Computed values

Task: estimate the r²SCAN+rVV10 result for NaTl₂InI₄ (P2/m).
Answer: Tl 6s electron count per atom (filled states) 2.0, VBM-referenced center of mass of the occupied Tl 6s partial DOS -5.11 eV, Tl 6p electron count per atom (filled states) 0.9, In 5s electron count per atom (filled states) 1.9, VBM-referenced center of mass of the occupied In 5s partial DOS -3.18 eV and In 5p electron count per atom (filled states) 1.0

Task: estimate the r²SCAN+rVV10 result for Sr₃RhSb₃ (C2/m).
Answer: theoretical energy gap including spin-orbit interaction 0.00 eV

Task: estimate the r2SCAN meta-GGA result for K2TlYO4 (P2/m).
Answer: formation energy per atom -2.08 eV per atom

Task: estimate the r2SCAN meta-GGA result for ScMg₂Rh₄In (P4/mmm).
Answer: width of the energy range where the principal components of Re ε differ in sign 0.00 eV and average interband contribution to Im(ε) in the 800–2500 nm range 26

Q: What does r²SCAN+U give for Sr₂NiPoO₆ (C2/m)?
A: The hole effective mass along a* is 0.57 m₀, the hole effective mass along c is 1.2 m₀ and the hole effective mass along b is 1.2 m₀.

Task: estimate the r2SCAN meta-GGA result for V6Au2CN (P4/mmm).
Answer: shear elastic modulus 131 GPa, elastic modulus (E) 321 GPa, Poisson coefficient 0.22, mass per unit volume 9.40 g cm⁻³, bulk modulus (K) 192 GPa and elastic anisotropy (universal index) 0.09

Q: What does r2SCAN meta-GGA give for Hf₃V₃N (Fd3̄m)?
A: The total spin mag. moment incl. SO coupling is 0.28 μB per formula unit.

Task: estimate the r2SCAN meta-GGA result for Sc₅Zn₄In (P4/mmm).
Answer: elastic constant C11 118 GPa, elastic constant C12 58.6 GPa, elastic constant C13 66.1 GPa, elastic constant C33 108 GPa, elastic constant C44 71.2 GPa and elastic constant C66 73.7 GPa

Q: What does r2SCAN meta-GGA give for LaCoAl (P2₁/c)?
A: The average atomic basin volume of lanthanum from Bader analysis is 23.5 Å3, the average atomic basin volume of cobalt from Bader analysis is 24.6 Å3 and the average atomic basin volume of aluminum from Bader analysis is 15.1 Å3.

Task: estimate the r2SCAN meta-GGA result for Sc₂CoAgC (P4/mmm).
Answer: plasma frequency 2.91 eV, root-mean-square Fermi velocity 3.80 ×10⁵ m/s, ρλ 24.1 ×10⁻¹⁶ Ω m², min. plasma freq. 2.83 eV, ω_p,max 2.94 eV and ρλ along the most favorable axis 24.0 ×10⁻¹⁶ Ω m²

Task: estimate the r²SCAN+SOC result for rubidium lead tribromide (Pnma).
Answer: valence-band spin splitting 0.00 meV, linear spin-splitting coefficient for holes 0.00 eV Å, conduction band spin-splitting energy 0.00 meV and spin-splitting parameter α of the conduction band 0.00 eV Å

Task: estimate the r²SCAN shifted to the HSE06 gap result for CsH₃F₄ (R3̄c).
Answer: refractive index in the long-wavelength limit 1.36, optical dielectric constant 1.85, n at 589 nm 1.36, birefringence in the long-wavelength limit 0.028, Δn(589 nm) 0.029 and Abbe number 110